Relaxed structures from a DFT study of interstitial N at the ⟨100⟩ edge dislocation in W (Im-3m)

They can include metastable forms and reference structures, such as a clean host or a free molecule. Learned potentials proposed many of the starting structures, and made any amorphous part.

The defect in the dipole's cell (NW588), relaxed in PBEsol with the first 384 atoms held:
589
Lattice="33.445 0 0 0.0809 31.2054 2.2307 0 0 8.9226" pbc="T T T"
W 2.45 0.112 2.232
W 5.795 0.27 2.232
W 12.425 0.322 2.232
W 9.115 0.389 2.233
W 0.664 2.185 2.232
W 3.999 2.333 2.232
W 7.396 2.539 2.232
W 10.779 2.627 2.232
W 29.096 4.163 2.231
W 16.137 4.323 2.232
W 32.348 4.284 2.231
W 2.171 4.414 2.232
W 12.809 4.541 2.233
W 5.481 4.56 2.232
W 8.957 4.834 2.232
W 21.084 6.326 2.231
W 24.266 6.288 2.231
W 27.449 6.329 2.231
W 17.896 6.437 2.232
W 30.641 6.422 2.231
W 0.392 6.541 2.232
W 14.69 6.59 2.232
W 3.595 6.667 2.232
W 11.393 6.681 2.233
W 6.807 6.814 2.232
W 22.718 8.534 2.231
W 25.854 8.534 2.232
W 19.59 8.608 2.232
W 28.993 8.598 2.231
W 16.487 8.743 2.232
W 32.126 8.707 2.232
W 1.792 8.837 2.232
W 13.454 8.913 2.232
W 4.85 8.987 2.232
W 7.802 9.185 2.233
W 10.563 9.183 2.232
W 21.205 10.814 2.231
W 24.3 10.77 2.231
W 27.401 10.803 2.231
W 18.135 10.932 2.232
W 30.495 10.9 2.231
W 0.12 11.032 2.232
W 15.109 11.109 2.232
W 3.159 11.185 2.232
W 12.132 11.34 2.232
W 6.156 11.366 2.233
W 9.147 11.52 2.232
W 22.769 13.034 2.231
W 25.846 13.027 2.231
W 19.71 13.134 2.232
W 28.918 13.105 2.231
W 31.969 13.237 2.232
W 16.683 13.304 2.232
W 1.557 13.392 2.232
W 13.679 13.516 2.232
W 4.576 13.559 2.232
W 7.603 13.698 2.233
W 10.657 13.694 2.232
W 21.245 15.331 2.231
W 24.306 15.262 2.231
W 27.367 15.314 2.231
W 30.408 15.446 2.232
W 18.22 15.505 2.232
W 33.437 15.603 2.232
W 15.21 15.702 2.232
W 3.022 15.76 2.233
W 6.063 15.893 2.233
W 9.124 15.944 2.233
W 12.184 15.875 2.233
W 31.872 17.814 2.232
W 1.46 17.969 2.232
W 4.512 18.101 2.233
W 13.72 18.072 2.232
W 7.584 18.179 2.233
W 10.661 18.172 2.233
W 33.31 20.174 2.232
W 2.935 20.306 2.233
W 6.028 20.403 2.233
W 9.13 20.437 2.233
W 12.224 20.392 2.233
W 1.303 22.499 2.233
W 4.436 22.608 2.233
W 7.576 22.673 2.232
W 10.712 22.672 2.233
W 2.789 24.784 2.233
W 5.981 24.877 2.233
W 9.164 24.918 2.233
W 1.082 26.922 2.233
W 4.334 27.044 2.233
W 7.571 27.131 2.233
W 10.794 27.138 2.233
W 2.628 29.161 2.232
W 5.926 29.295 2.233
W 9.198 29.371 2.233
W 0.782 0.036 4.463
W 4.119 0.189 4.463
W 7.46 0.346 4.463
W 10.766 0.388 4.463
W 32.454 2.115 4.462
W 2.324 2.257 4.463
W 5.684 2.424 4.463
W 12.457 2.529 4.462
W 9.075 2.605 4.463
W 30.719 4.221 4.462
W 0.532 4.348 4.462
W 14.488 4.428 4.463
W 3.808 4.481 4.462
W 7.179 4.674 4.463
W 10.594 4.912 4.462
W 22.674 6.297 4.462
W 25.855 6.3 4.462
W 19.489 6.374 4.462
W 29.042 6.37 4.462
W 16.29 6.512 4.463
W 32.237 6.48 4.462
W 1.988 6.603 4.462
W 5.187 6.731 4.463
W 13.061 6.655 4.463
W 8.479 6.904 4.462
W 24.284 8.525 4.462
W 21.151 8.563 4.462
W 27.423 8.559 4.462
W 30.56 8.65 4.462
W 18.032 8.67 4.462
W 0.24 8.77 4.463
W 14.951 8.826 4.463
W 3.329 8.908 4.463
W 11.968 9.009 4.462
W 6.335 9.067 4.464
W 9.197 9.36 4.463
W 22.75 10.782 4.462
W 25.85 10.777 4.462
W 28.95 10.845 4.462
W 19.666 10.865 4.462
W 16.614 11.014 4.463
W 32.033 10.962 4.462
W 1.644 11.107 4.463
W 13.614 11.212 4.463
W 4.661 11.273 4.463
W 7.637 11.475 4.463
W 10.658 11.481 4.463
W 24.307 13.019 4.462
W 21.236 13.073 4.462
W 27.384 13.057 4.462
W 18.192 13.211 4.462
W 30.446 13.166 4.462
W 0.043 13.313 4.463
W 15.179 13.408 4.463
W 3.068 13.475 4.463
W 6.085 13.639 4.463
W 12.176 13.619 4.463
W 9.13 13.722 4.463
W 22.773 15.28 4.462
W 25.84 15.273 4.462
W 19.729 15.409 4.462
W 28.889 15.375 4.462
W 31.923 15.524 4.463
W 16.715 15.603 4.463
W 1.507 15.683 4.463
W 4.54 15.831 4.463
W 13.7 15.797 4.463
W 7.59 15.933 4.464
W 10.656 15.926 4.463
W 30.362 17.732 4.463
W 33.387 17.894 4.463
W 2.984 18.04 4.463
W 15.238 17.995 4.463
W 12.194 18.133 4.463
W 6.046 18.15 4.464
W 9.123 18.187 4.464
W 31.786 20.1 4.463
W 1.396 20.244 4.463
W 4.48 20.361 4.463
W 7.579 20.429 4.463
W 10.68 20.424 4.464
W 33.19 22.437 4.463
W 2.869 22.557 4.463
W 6.007 22.647 4.463
W 12.279 22.643 4.463
W 9.146 22.681 4.463
W 1.193 24.726 4.463
W 4.387 24.836 4.464
W 7.574 24.906 4.463
W 10.756 24.91 4.463
W 2.711 26.986 4.463
W 5.955 27.093 4.463
W 9.185 27.148 4.463
W 0.975 29.091 4.463
W 4.28 29.231 4.463
W 7.566 29.345 4.463
W 10.829 29.363 4.463
W 32.647 31.17 4.463
W 2.45 0.112 6.693
W 5.795 0.27 6.694
W 12.425 0.322 6.694
W 9.115 0.389 6.694
W 0.664 2.185 6.693
W 3.999 2.333 6.693
W 7.396 2.539 6.694
W 10.779 2.627 6.694
W 29.096 4.163 6.693
W 16.137 4.323 6.693
W 32.348 4.284 6.693
W 2.171 4.414 6.693
W 12.809 4.541 6.694
W 5.481 4.56 6.694
W 8.957 4.834 6.694
W 21.084 6.326 6.693
W 24.266 6.288 6.693
W 27.449 6.329 6.693
W 17.896 6.437 6.693
W 30.641 6.422 6.693
W 0.392 6.541 6.693
W 14.69 6.59 6.693
W 3.595 6.667 6.693
W 11.393 6.681 6.694
W 6.807 6.814 6.693
W 22.718 8.534 6.693
W 25.854 8.534 6.693
W 19.59 8.608 6.693
W 28.993 8.598 6.693
W 16.487 8.743 6.693
W 32.126 8.707 6.693
W 1.792 8.837 6.693
W 13.454 8.913 6.693
W 4.85 8.987 6.694
W 7.802 9.185 6.694
W 10.563 9.183 6.694
W 21.205 10.814 6.693
W 24.3 10.77 6.692
W 27.401 10.803 6.693
W 18.135 10.932 6.693
W 30.495 10.9 6.693
W 0.12 11.032 6.693
W 15.109 11.109 6.693
W 3.159 11.185 6.693
W 12.132 11.34 6.693
W 6.156 11.366 6.694
W 9.147 11.52 6.694
W 22.769 13.034 6.693
W 25.846 13.027 6.693
W 19.71 13.134 6.693
W 28.918 13.105 6.693
W 31.969 13.237 6.693
W 16.683 13.304 6.693
W 1.557 13.392 6.693
W 13.679 13.516 6.694
W 4.576 13.559 6.694
W 7.603 13.698 6.694
W 10.657 13.694 6.694
W 21.245 15.331 6.693
W 24.306 15.262 6.693
W 27.367 15.314 6.692
W 30.408 15.446 6.693
W 18.22 15.505 6.693
W 33.437 15.603 6.694
W 15.21 15.702 6.693
W 3.022 15.76 6.694
W 6.063 15.893 6.694
W 9.124 15.944 6.694
W 12.184 15.875 6.694
W 31.872 17.814 6.693
W 1.46 17.969 6.694
W 4.512 18.101 6.694
W 13.72 18.072 6.694
W 7.584 18.179 6.694
W 10.661 18.172 6.694
W 33.31 20.174 6.694
W 2.935 20.306 6.694
W 6.028 20.403 6.694
W 9.13 20.437 6.694
W 12.224 20.392 6.694
W 1.303 22.499 6.694
W 4.436 22.608 6.694
W 7.576 22.673 6.694
W 10.712 22.672 6.694
W 2.789 24.784 6.694
W 5.981 24.877 6.694
W 9.164 24.918 6.694
W 1.082 26.922 6.694
W 4.334 27.044 6.694
W 7.571 27.131 6.694
W 10.794 27.138 6.694
W 2.628 29.161 6.694
W 5.926 29.295 6.694
W 9.198 29.371 6.694
W 0.782 0.036 8.924
W 4.119 0.189 8.924
W 7.46 0.346 8.925
W 10.766 0.388 8.925
W 32.454 2.115 8.924
W 2.324 2.257 8.924
W 5.684 2.424 8.925
W 12.457 2.529 8.924
W 9.075 2.605 8.925
W 30.719 4.221 8.924
W 0.532 4.348 8.924
W 14.488 4.428 8.925
W 3.808 4.481 8.924
W 7.179 4.674 8.924
W 10.594 4.912 8.924
W 22.674 6.297 8.924
W 25.855 6.3 8.924
W 19.489 6.374 8.924
W 29.042 6.37 8.923
W 16.29 6.512 8.924
W 32.237 6.48 8.924
W 1.988 6.603 8.924
W 5.187 6.731 8.925
W 13.061 6.655 8.925
W 8.479 6.904 8.924
W 24.284 8.525 8.924
W 21.151 8.563 8.924
W 27.423 8.559 8.924
W 30.56 8.65 8.924
W 18.032 8.67 8.924
W 0.24 8.77 8.924
W 14.951 8.826 8.924
W 3.329 8.908 8.924
W 11.968 9.009 8.924
W 6.335 9.067 8.925
W 9.196 9.36 8.925
W 22.75 10.782 8.924
W 25.85 10.777 8.924
W 28.95 10.845 8.924
W 19.666 10.865 8.924
W 16.614 11.014 8.925
W 32.033 10.962 8.924
W 1.644 11.107 8.925
W 13.614 11.212 8.924
W 4.661 11.273 8.925
W 7.637 11.475 8.925
W 10.658 11.481 8.925
W 24.307 13.019 8.924
W 21.236 13.073 8.924
W 27.384 13.057 8.924
W 18.192 13.211 8.924
W 30.446 13.166 8.924
W 0.043 13.313 8.925
W 15.179 13.408 8.924
W 3.068 13.475 8.924
W 6.085 13.639 8.925
W 12.176 13.619 8.925
W 9.13 13.722 8.925
W 22.773 15.28 8.924
W 25.84 15.273 8.924
W 19.729 15.409 8.924
W 28.889 15.375 8.924
W 31.923 15.524 8.924
W 16.715 15.603 8.924
W 1.507 15.683 8.924
W 4.54 15.831 8.924
W 13.7 15.797 8.924
W 7.59 15.933 8.924
W 10.656 15.926 8.924
W 30.362 17.732 8.923
W 33.387 17.894 8.923
W 2.984 18.04 8.924
W 15.238 17.995 8.924
W 12.194 18.133 8.924
W 6.046 18.15 8.924
W 9.123 18.187 8.924
W 31.786 20.1 8.923
W 1.396 20.244 8.924
W 4.48 20.361 8.924
W 7.579 20.429 8.924
W 10.68 20.424 8.924
W 33.19 22.437 8.924
W 2.869 22.557 8.924
W 6.007 22.647 8.924
W 12.279 22.643 8.924
W 9.146 22.681 8.924
W 1.193 24.726 8.924
W 4.387 24.836 8.924
W 7.574 24.906 8.924
W 10.756 24.91 8.924
W 2.711 26.986 8.924
W 5.955 27.093 8.924
W 9.185 27.148 8.924
W 0.975 29.091 8.924
W 4.28 29.231 8.924
W 7.566 29.345 8.924
W 10.829 29.363 8.924
W 32.647 31.17 8.924
W 15.814 0.07 2.233
W 24.231 1.831 2.231
W 20.969 1.889 2.232
W 27.503 1.911 2.233
W 30.802 2.047 2.232
W 17.656 2.073 2.233
W 14.271 2.311 2.232
W 22.637 4.067 2.232
W 25.858 4.074 2.232
W 19.402 4.163 2.232
W 22.773 17.514 2.231
W 25.826 17.511 2.231
W 28.853 17.647 2.231
W 19.751 17.691 2.231
W 16.747 17.9 2.232
W 24.284 19.689 2.232
W 27.275 19.842 2.231
W 21.297 19.865 2.232
W 30.272 20.019 2.232
W 18.316 20.092 2.232
W 15.291 20.272 2.232
W 22.872 22.023 2.231
W 25.633 22.023 2.231
W 28.59 22.214 2.232
W 19.961 22.277 2.232
W 31.642 22.368 2.232
W 16.929 22.456 2.232
W 13.833 22.596 2.232
W 21.868 24.427 2.231
W 26.672 24.379 2.232
W 29.853 24.535 2.232
W 18.696 24.602 2.232
W 33.043 24.665 2.232
W 15.518 24.768 2.232
W 12.341 24.88 2.232
W 24.713 26.349 2.231
N 22.632 26.384 2.231
W 27.992 26.643 2.231
W 20.509 26.678 2.231
W 31.269 26.792 2.232
W 17.263 26.884 2.232
W 14.019 27.047 2.232
W 22.624 28.564 2.232
W 26.056 28.666 2.231
W 19.12 28.92 2.232
W 29.442 28.879 2.232
W 32.768 29.023 2.232
W 15.76 29.144 2.232
W 12.458 29.32 2.232
W 24.315 30.809 2.231
W 20.999 30.892 2.232
W 27.644 30.942 2.232
W 30.984 31.098 2.232
W 17.593 31.154 2.232
W 22.779 26.34 4.405
W 14.097 0.209 4.463
W 22.601 1.838 4.462
W 25.861 1.858 4.462
W 19.317 1.973 4.462
W 29.149 1.977 4.462
W 15.968 2.185 4.463
W 21.023 4.102 4.462
W 24.245 4.057 4.462
W 27.474 4.112 4.462
W 17.77 4.24 4.462
W 24.299 17.486 4.463
W 21.255 17.589 4.462
W 27.343 17.568 4.461
W 18.251 17.798 4.463
W 22.775 19.73 4.462
W 25.792 19.736 4.462
W 28.77 19.931 4.463
W 19.814 19.993 4.464
W 16.812 20.19 4.462
W 13.761 20.34 4.463
W 24.239 21.863 4.465
W 27.103 22.134 4.461
W 21.457 22.191 4.458
W 30.107 22.294 4.462
W 18.469 22.375 4.465
W 15.392 22.535 4.463
W 24.983 24.32 4.484
W 20.339 24.546 4.469
W 28.263 24.468 4.465
W 31.449 24.602 4.463
W 17.123 24.691 4.465
W 13.934 24.832 4.463
W 26.305 26.535 4.484
W 29.636 26.725 4.464
W 18.909 26.784 4.463
W 32.902 26.859 4.462
W 15.648 26.971 4.463
W 12.405 27.105 4.463
W 24.363 28.589 4.468
W 20.924 28.699 4.467
W 27.764 28.787 4.464
W 17.443 29.032 4.463
W 31.111 28.952 4.462
W 14.106 29.241 4.463
W 22.659 30.81 4.459
W 25.974 30.859 4.462
W 19.32 31.011 4.463
W 29.315 31.021 4.463
W 15.814 0.07 6.692
W 24.231 1.831 6.693
W 20.969 1.889 6.693
W 27.503 1.911 6.691
W 30.802 2.047 6.693
W 17.656 2.073 6.692
W 14.271 2.311 6.694
W 22.637 4.067 6.693
W 25.858 4.074 6.693
W 19.402 4.163 6.693
W 22.774 17.515 6.693
W 25.826 17.51 6.693
W 28.853 17.646 6.693
W 19.751 17.69 6.693
W 16.747 17.901 6.693
W 24.284 19.693 6.693
W 27.274 19.838 6.692
W 21.297 19.867 6.693
W 30.272 20.019 6.693
W 18.319 20.097 6.693
W 15.292 20.273 6.693
W 22.865 22.027 6.693
W 25.633 22.024 6.693
W 28.586 22.215 6.693
W 19.973 22.299 6.693
W 31.641 22.367 6.693
W 16.937 22.462 6.693
W 13.836 22.597 6.693
W 26.637 24.39 6.693
W 22.026 24.519 6.692
W 29.848 24.536 6.693
W 18.724 24.623 6.693
W 33.042 24.665 6.694
W 15.522 24.769 6.693
W 12.341 24.88 6.693
W 24.397 26.359 6.693
W 27.981 26.645 6.693
W 20.623 26.666 6.693
W 31.27 26.793 6.693
W 17.276 26.887 6.693
W 14.02 27.047 6.693
W 22.64 28.573 6.693
W 26.031 28.654 6.693
W 19.14 28.898 6.693
W 29.442 28.877 6.693
W 32.768 29.023 6.693
W 15.762 29.143 6.693
W 12.459 29.32 6.693
W 24.312 30.808 6.693
W 21.003 30.886 6.693
W 27.633 30.934 6.693
W 17.604 31.147 6.693
W 30.982 31.098 6.693
W 14.096 0.209 8.924
W 22.602 1.84 8.923
W 25.864 1.859 8.923
W 19.312 1.974 8.923
W 29.151 1.976 8.924
W 15.966 2.186 8.924
W 21.023 4.102 8.924
W 24.246 4.057 8.923
W 27.473 4.112 8.923
W 17.77 4.24 8.924
W 24.299 17.486 8.923
W 21.255 17.589 8.924
W 27.343 17.568 8.924
W 18.251 17.798 8.923
W 22.775 19.73 8.924
W 25.792 19.736 8.923
W 28.77 19.931 8.923
W 19.814 19.993 8.921
W 16.812 20.189 8.923
W 13.761 20.34 8.924
W 24.239 21.863 8.92
W 27.103 22.134 8.923
W 21.457 22.191 8.928
W 30.107 22.294 8.924
W 18.468 22.375 8.921
W 15.391 22.534 8.924
W 24.983 24.32 8.902
W 20.339 24.546 8.916
W 28.262 24.468 8.921
W 31.449 24.602 8.924
W 17.123 24.691 8.921
W 13.934 24.832 8.924
W 26.306 26.534 8.902
W 29.637 26.725 8.923
W 18.909 26.784 8.923
W 32.902 26.858 8.924
W 15.648 26.971 8.923
W 12.405 27.105 8.924
W 24.362 28.59 8.918
W 20.924 28.698 8.919
W 27.763 28.787 8.922
W 17.443 29.032 8.922
W 31.111 28.952 8.924
W 14.107 29.24 8.924
W 22.659 30.81 8.926
W 25.973 30.859 8.924
W 19.32 31.011 8.922
W 29.315 31.021 8.923
W 22.78 26.34 8.981

The defect in the perfect supercell (NW252), relaxed in PBEsol with the first 48 atoms held:
253
Lattice="22.0824 0 0 11.0412 20.0759 0 0 0 8.9226" pbc="T T T"
W 7.887 2.231 0
W 7.887 6.692 0
W 6.309 8.923 0
W 9.464 8.923 0
W 14.196 11.153 0
W 23.66 11.153 0
W 15.773 13.384 0
W 18.928 13.384 0
W 22.082 13.384 0
W 17.35 15.615 0
W 20.505 15.615 0
W 18.928 17.845 0
W 7.887 0 2.231
W 7.887 4.461 2.231
W 6.309 6.692 2.231
W 9.464 6.692 2.231
W 7.887 8.923 2.231
W 11.041 8.923 2.231
W 26.814 8.923 2.231
W 12.619 11.153 2.231
W 25.237 11.153 2.231
W 17.35 13.384 2.231
W 20.505 13.384 2.231
W 18.928 15.615 2.231
W 7.887 2.231 4.461
W 7.887 6.692 4.461
W 6.309 8.923 4.461
W 9.464 8.923 4.461
W 14.196 11.153 4.461
W 23.66 11.153 4.461
W 15.773 13.384 4.461
W 18.928 13.384 4.461
W 22.082 13.384 4.461
W 17.35 15.615 4.461
W 20.505 15.615 4.461
W 18.928 17.845 4.461
W 7.887 0 6.692
W 7.887 4.461 6.692
W 6.309 6.692 6.692
W 9.464 6.692 6.692
W 7.887 8.923 6.692
W 11.041 8.923 6.692
W 26.814 8.923 6.692
W 12.619 11.153 6.692
W 25.237 11.153 6.692
W 17.35 13.384 6.692
W 20.505 13.384 6.692
W 18.928 15.615 6.692
W 3.15 0 0.003
W 6.308 0 0
W 9.465 0 0
W 12.623 -0.001 0.003
W 7.887 11.148 0.006
W 26.814 11.15 0.004
W 11.043 11.151 0.003
W 9.467 13.372 0.012
W 12.621 13.378 0.006
W 25.234 13.378 0.007
W 28.389 13.371 0.012
W 11.052 15.596 0.014
W 14.198 15.613 0.006
W 23.657 15.612 0.006
W 26.802 15.595 0.014
W 29.97 15.587 0.025
W 12.624 17.838 0.01
W 15.774 17.846 0.003
W 22.082 17.845 0.004
W 25.231 17.836 0.012
W 28.367 17.788 0.033
W 31.57 17.792 0.031
W 11.044 20.057 0.022
W 26.811 20.056 0.021
W 29.964 19.834 0.249
W 4.732 0 2.232
W 11.042 0 2.232
W 3.154 2.231 2.226
W 6.309 2.23 2.229
W 9.465 2.23 2.229
W 12.62 2.231 2.227
W 15.766 2.232 2.207
W 18.927 2.225 2.22
W 22.089 2.232 2.206
W 4.733 4.461 2.227
W 11.041 4.461 2.227
W 14.193 4.464 2.215
W 17.349 4.463 2.192
W 20.507 4.465 2.193
W 23.664 4.465 2.215
W 12.617 6.694 2.223
W 15.77 6.698 2.212
W 18.927 6.709 2.196
W 22.086 6.699 2.212
W 25.239 6.694 2.223
W 14.194 8.926 2.225
W 17.349 8.931 2.219
W 20.506 8.931 2.219
W 23.661 8.926 2.224
W 6.309 11.149 2.237
W 9.465 11.148 2.236
W 15.772 11.156 2.227
W 18.928 11.157 2.225
W 22.084 11.156 2.227
W 7.887 13.374 2.246
W 11.045 13.377 2.24
W 14.197 13.383 2.234
W 23.657 13.383 2.234
W 26.81 13.376 2.241
W 12.625 15.608 2.242
W 15.775 15.614 2.233
W 22.08 15.614 2.234
W 25.231 15.607 2.243
W 14.197 17.843 2.238
W 17.35 17.846 2.232
W 20.505 17.846 2.232
W 23.657 17.843 2.239
W 12.625 20.074 2.238
W 25.231 20.073 2.238
W 9.47 15.597 2.256
W 28.386 15.596 2.256
W 11.053 17.828 2.259
W 26.802 17.827 2.26
W 29.97 17.782 2.314
W 28.363 20.054 2.282
W 31.573 20.058 2.281
W 17.324 2.249 4.412
W 20.534 2.252 4.41
W 15.762 4.479 4.433
W 18.927 4.525 4.378
W 22.094 4.48 4.432
W 14.19 6.699 4.45
W 17.345 6.71 4.436
W 20.511 6.711 4.436
W 23.666 6.7 4.449
W 18.927 8.933 4.446
W 0.007 -0.001 4.485
W 3.153 0 4.465
W 6.309 0.001 4.463
W 9.464 0.001 4.463
W 12.62 -0.001 4.466
W 15.767 -0.002 4.486
W 18.929 0.006 4.472
W 1.584 2.234 4.454
W 4.732 2.231 4.46
W 11.042 2.231 4.46
W 14.19 2.233 4.455
W 3.158 4.464 4.454
W 6.31 4.461 4.461
W 9.464 4.461 4.46
W 12.617 4.464 4.454
W 4.735 6.693 4.458
W 11.039 6.693 4.459
W 12.617 8.924 4.458
W 15.77 8.93 4.452
W 22.086 8.931 4.451
W 25.239 8.924 4.458
W 7.887 11.15 4.467
W 11.042 11.15 4.465
W 17.35 11.159 4.456
W 20.506 11.158 4.455
W 26.813 11.15 4.465
W 9.466 13.376 4.473
W 12.621 13.381 4.467
W 25.235 13.381 4.468
W 28.39 13.376 4.473
W 11.044 15.609 4.479
W 14.197 15.613 4.469
W 23.657 15.613 4.469
W 26.811 15.608 4.48
W 29.97 15.598 4.496
W 12.622 17.843 4.477
W 15.774 17.846 4.465
W 22.081 17.846 4.465
W 25.233 17.841 4.477
W 28.39 17.841 4.499
W 31.548 17.844 4.5
W 18.934 2.472 6.444
W 1.566 0.002 6.7
W 4.728 0 6.694
W 11.046 0 6.695
W 14.207 0.001 6.702
W 17.378 0.015 6.725
W 20.476 0.024 6.723
W 3.15 2.232 6.689
W 6.309 2.23 6.692
W 9.466 2.23 6.692
W 12.624 2.231 6.689
W 15.771 2.249 6.67
W 22.086 2.251 6.671
W 4.733 4.462 6.688
W 11.041 4.461 6.689
W 14.191 4.468 6.682
W 17.327 4.515 6.661
W 20.53 4.518 6.659
W 23.666 4.47 6.68
W 12.616 6.694 6.686
W 15.762 6.71 6.678
W 18.927 6.719 6.667
W 22.094 6.712 6.678
W 25.24 6.694 6.686
W 14.193 8.928 6.686
W 17.348 8.935 6.68
W 20.508 8.935 6.68
W 23.662 8.929 6.685
W 6.309 11.149 6.696
W 9.465 11.149 6.697
W 15.772 11.156 6.689
W 18.927 11.159 6.686
W 22.083 11.157 6.689
W 7.887 13.373 6.707
W 11.044 13.379 6.7
W 14.197 13.384 6.695
W 23.659 13.384 6.695
W 26.812 13.378 6.701
W 9.468 15.601 6.71
W 12.622 15.61 6.703
W 15.774 15.615 6.694
W 22.082 15.615 6.695
W 25.233 15.608 6.702
W 28.387 15.6 6.71
W 11.041 17.844 6.71
W 14.195 17.845 6.698
W 17.35 17.846 6.693
W 20.505 17.846 6.693
W 23.66 17.844 6.698
W 26.814 17.843 6.708
W 29.97 17.82 6.727
N 18.928 1.115 7.807
W 1.567 2.23 8.913
W 4.728 2.231 8.92
W 11.045 2.23 8.921
W 14.208 2.229 8.915
W 17.379 2.207 8.891
W 20.478 2.216 8.889
W 3.155 4.462 8.917
W 6.31 4.461 8.921
W 9.464 4.461 8.922
W 12.619 4.462 8.916
W 15.773 4.463 8.905
W 18.927 4.487 8.887
W 22.083 4.464 8.906
W 4.733 6.692 8.92
W 11.041 6.692 8.921
W 14.193 6.697 8.912
W 17.346 6.706 8.905
W 20.51 6.706 8.905
W 23.664 6.698 8.912
W 12.617 8.923 8.92
W 15.771 8.928 8.915
W 18.928 8.933 8.908
W 22.084 8.929 8.914
W 25.238 8.923 8.92
W 17.349 11.158 8.918
W 20.506 11.158 8.918
